First-principles data

compound	space group	method	calculated minimum direct band gap [eV]
GaMoO4F	P4/nmm	SOGGA	3.102